Calculated properties

r²SCAN gives Hf-site Ti in tetragonal Hf<sub>2</sub>Zn [I4/mmm] (on 1 of 18 sublattice sites) a near-Fermi-level density of states (DOS, window half-width ≈ 0.4 eV) of 0.644 states/eV per atom.
r2SCAN+D3(BJ)-ATM predicts that the (100) surface of La2PdO2 [I4/mmm] (7.9 Å film) has an ionization energy of 2.78 eV.
rVV10 predicts that Ta-site Sb (site 3 of 4) in monoclinic Ta<sub>4</sub>MoSe<sub>10</sub> [Cm] (on 1 of 12 sublattice sites) has a near-Fermi-level density of states (DOS, window half-width ≈ 0.4 eV) of 0.528 states/eV per atom.
Experiment gives V2O3 (R-3c) an ordered moment of 1.2 μB (for V). TM gives corundum-type V<sub>2</sub>O<sub>3</sub> [R-3c] a near-Fermi-level density of states (DOS, window half-width ≈ 0.4 eV) of 0.587 states/eV per atom, an electron spin polarization in an energy window around E<sub>F</sub> of 75.67 % and a maximum local spin moment of 1.858 Bohr magnetons.
GGA-PBEsol predicts that hexagonal Co<sub>3</sub>Ni<sub>2</sub>Ag(11-20) surface [P-6m2] (thickness t = 7.6 Å) has a γ<sub>surf</sub> of 2.11 J/m².
r2SCAN+SOC gives a neutral Y vacancy defect (site 2 of 2) in monoclinic Y<sub>3</sub>RhPd<sub>2</sub>In<sub>2</sub>Sn [Cm] (27-atom supercell) a near-Fermi-level density of states (DOS, window half-width ≈ 0.4 eV) of 0.619 states/eV per atom.
EAM (force field) gives monoclinic CoCu<sub>3</sub>Ni [Cm] a Debye temperature (elastic) of 395.7 K.
r2SCAN+SOC predicts that Mo-site Na in tetragonal TaMoN [P4/nmm] (on 1 of 8 sublattice sites) has an energy of substitution of 3.94 eV.
DFT-LDA gives rhombohedral Ge<sub>3</sub>Te<sub>4</sub> [R-3m] (remark: without LO-TO splitting) a highest phonon wavenumber at q = 0 (without LO–TO splitting) of 202 cm⁻¹.
GGA-PBEsol gives the (11-20) surface of wurtsalt ZnZrN2 [P3m1] (4.9 Å film) a calculated electronic band gap of 1.70 eV.
TM predicts that orthorhombic TaAsSe [Immm] has a mean atomic volume of 18.5 Å³ per atom.
HSE gives rhombohedral CdInSbS(11-20) surface [R3m] (thickness t = 11.0 Å) a calculated electronic band gap of 1.48 eV.
HSE gives orthorhombic Cs<sub>2</sub>PdS<sub>2</sub>(0 1 0) surface [Immm] (thickness t = 14.7 Å) a γ<sub>surf</sub> of 0.44 J/m².
r²SCAN predicts that cubic ScHfIrCu(1 1 0) surface [F-43m] (thickness t = 11.4 Å) has a near-Fermi-level density of states (DOS, window half-width ≈ 0.2 eV) of 0.649 states/eV per atom.
optB86b-vdW predicts that monoclinic Ir<sub>7</sub>Rh<sub>3</sub>(1 1 0) surface [C2/m] (thickness t = 11.0 Å) has a work function Φ of 5.52 eV.
PET-OMat-S (machine-learned potential) predicts that monoclinic Y<sub>2</sub>Zr<sub>2</sub>N<sub>3</sub> [C2/m] has a bulk modulus B<sub>0</sub> of 142 GPa.
rVV10 gives YHfCo4 [F-43m] a near-Fermi-level density of states (DOS, window half-width ≈ 0.4 eV) of 1.249 states/eV per atom, an electron spin polarization in an energy window around E<sub>F</sub> of -40.07 % and a maximum local spin moment of 0.889 Bohr magnetons.
optPBE-vdW gives Zn-site Cu in tetragonal Ba<sub>2</sub>IrZnN [P4/mmm] (Cu doping level: 25%) a near-Fermi-level density of states (DOS, window half-width ≈ 0.4 eV) of 0.521 states/eV per atom.
r²SCAN gives tetragonal BaMgAg [I4/mmm] a near-Fermi-level density of states (DOS, window half-width ≈ 0.4 eV) of 0.722 states/eV per atom.
r2SCAN+rVV10 predicts that Fe substituting for Ni in TaNi4Cu [F-43m] (1 in 16) has a near-Fermi-level density of states (DOS, window half-width ≈ 0.4 eV) of 0.680 states/eV per atom, an electron spin polarization in an energy window around E<sub>F</sub> of -9.18 %, a net spin magnetic moment per cell of 4.13 Bohr magnetons and a maximum local spin moment of 2.738 Bohr magnetons.
GGA-PBEsol predicts that tetragonal ScNbPd<sub>14</sub> [P4/mmm] has a near-Fermi-level density of states (DOS, window half-width ≈ 0.4 eV) of 1.018 states/eV per atom.
GGA-PBEsol gives neutral Zn on the Mg site in tetragonal MgAg<sub>5</sub>Zn<sub>2</sub> [I4/mcm] (32-atom supercell) a near-Fermi-level density of states (DOS, window half-width ≈ 0.4 eV) of 0.262 states/eV per atom.
GGA-PBEsol gives a neutral B vacancy defect (site 4 of 6) in orthorhombic Na<sub>3</sub>B<sub>20</sub> [Cmmm] (46-atom supercell) a near-Fermi-level density of states (DOS, window half-width ≈ 0.4 eV) of 0.074 states/eV per atom.
HSE gives a neutral Te vacancy defect in hexagonal TaW<sub>3</sub>Se<sub>6</sub>Te<sub>2</sub> [P-6m2] (36-atom supercell) a near-Fermi-level density of states (DOS, window half-width ≈ 0.4 eV) of 0.182 states/eV per atom.
r²SCAN predicts that tetragonal ScV<sub>4</sub>Ru<sub>5</sub>(1 1 0) surface [P4/mmm] (thickness t = 8.5 Å) has a γ<sub>surf</sub> of 2.32 J/m².
GW (G₀W₀@r2SCAN) gives rhombohedral MgCd<sub>3</sub>SeTe<sub>3</sub> [R3m] a calculated widest DOS gap near the Fermi level E<sub>F</sub> of 1.700 eV and a calculated energy separation between the highest filled and lowest empty states of 1.700 eV.
DFT-LDA gives perovskite CaIrO<sub>3</sub> (remark: doubtful: it includes the strain energy of another functional's geometry) an enthalpy of formation of -2.16 eV atom⁻¹.
SevenNet-0 (machine-learned potential) gives monoclinic Zr<sub>4</sub>AsSeS<sub>4</sub> [Cm] a bulk modulus B<sub>0</sub> of 58 GPa.
r2SCAN+rVV10 predicts that Cu-site Fe in wurtzite-stannite Cu<sub>2</sub>ZnSiS<sub>4</sub> (on 1 of 8 sublattice sites) has a net spin magnetic moment per cell of 3 Bohr magnetons and a maximum local spin moment of 2.643 Bohr magnetons.
GGA-PBEsol gives tetragonal Pd<sub>7</sub>ZnSb<sub>2</sub>As<sub>2</sub> [I4/mmm] a near-Fermi-level density of states (DOS, window half-width ≈ 0.4 eV) of 0.456 states/eV per atom.
r²SCAN gives Mg-site Ga in CaIrO3-type MgGeO<sub>3</sub> (on 1 of 6 sublattice sites) a lattice constant a of 2.831 Å, a lattice parameter b of 9.414 Å, a lattice constant c of 7.010 Å, an average bond length at the dopant site (8 nearest neighbors) of 2.306 Å and a change in average atomic volume of 2.748 %.
r²SCAN gives neutral As on the Sb site (site 1 of 3) in orthorhombic InGa<sub>5</sub>As<sub>3</sub>Sb<sub>3</sub> [Pmm2] (24-atom supercell) a mean outward NN displacement Δr around the defect of -0.128 Å and a maximum host-atom displacement of 0.142 Å.